Q: What does PET-OMat-S+D3(BJ) (machine-learned potential) give for orthorhombic Ta2O5 (Pmm2, No. 25) (+1.6% strain along [010], no Poisson relaxation)?
A: The strain energy per atom is 2.674 meV atom⁻¹ and the applied uniaxial stress (σ > 0 for tension) is 4.098 GPa.